First-principles data

At the HISS level, the chlorine–oxygen-vacancy complex in the vicinity of the Si(001)–Al₂O₃ interface (0.2 Å into the amorphous Al₂O₃ from interface 1, the upper (001) face of silicon against Al₂O₃) (remark: one site in one model; not checked against measurements) shows a passivation reaction energy (negative if exothermic) exchanging atoms with Cl2 molecules (Fermi level at mid-gap of Si) of -0.46 eV and a passivation reaction energy (negative if exothermic) from HCl, releasing 1/2 H2 (Fermi level at mid-gap of Si) of 0.56 eV.